triclinic ordered PtSe₁.₈Te₀.₂ (P1), neutral V_Se (site 2 of 9), 30-atom cell by TASK -> density of states within about 0.4 eV of the Fermi energy 0.236 states/eV per atom